| Crystal | Space group | System | Functional | E$_{surf}$ [J/m²] |
|---|---|---|---|---|
| Sc3RhAl3Si2 | P-62m | (30-31) surface | DFT-r2SCAN | 1.72 |